First-principles data

| compound | system | method | net magnetic moment μ [Bohr magnetons per atom] |
|---|---|---|---|
| MoO2 | (100) surface slab, about 9 Å thick | PW91 | 0.48 |